First-principles data

1. interstitial hydrogen near the 4H-SiC(1$\bar{1}$00)/SiO$_2$ interface, amorphous SiO$_2$ layer, 0.9 Å away from interface 1, bonded to 1 oxygen atom(s) when the charge is +1 and 1 when it is -1: HISS (remark: one site in one model; the H stays a proton, with its electrons on the stack's own atoms; the same calculation in HSE06 missed its lab check) defect level (+1/-1) above E$_V$ of 4H-SiC 2.02 eV